Calculated properties

CuAu-ordered InGaSb₂
functional: PBE+D3
remark: doubtful: it includes the strain energy of another functional's geometry
energy of mixing from InSb and GaSb in the F-43m structure: 14.40 meV/atom